First-principles data

formula, space group, system, theory, remark, QTAIM charge of the C atom with the defect in the +2 charge state [e]
Zn4SeS3, P-43m, "C replacing S, alloy with an ordered atomic arrangement", r2SCAN, this charge state isn't settled, -0.79